{"compound": "Mn⁺ production in the gas phase through e⁻ + MnF → Mn⁺ + F + 2e⁻", "method": "CCSD(T)//ωB97X-D3(BJ)", "remark": "not checked against measurements", "0 K thermochemical threshold energy [eV]": 12.02}